First-principles data

compound & case & method & remark & result \\
\hline
N vacancy near the interface of Si3N4 on polar Al0.25Ga0.75N surfaces & depth 5.8 Å in Al0.25Ga0.75N, interface 2 = N-polar (000-1) Al0.25Ga0.75N meeting Si3N4, 2 Al + 2 Ga nearest neighbours & r2SCAN meta-GGA & one site in one model; the same calculation in HSE06 missed its lab check & Et − Ev (+3/+2), Al0.25Ga0.75N 0.28 eV; Et − Ev (+2/+1), Al0.25Ga0.75N 0.39 eV \\
vacant O site near the boundary between Al2O3 and Al0.25Ga0.75N(0001) & 1.1 Å into amorphous Al2O3 from interface 2 (N face, (000-1), of Al0.25Ga0.75N), site bonded to 3 Al & HSE06 hybrid DFT & one site in one model; one charge is only metastable; the glass itself may hold the carrier; the defect moves or rebonds away from this site; not converged with the cell's size; this method missed its lab check & Et − Ev (-1/-2), Al0.25Ga0.75N 4.33 eV; energy from the -1/-2 defect transition level up to the Al0.25Ga0.75N CBM -0.62 eV; E(-1/-2) − EV, with EV of amorphous Al2O3 5.27 eV; conduction band minimum of amorphous Al2O3 minus the (-1/-2) charge transition level 0.17 eV \\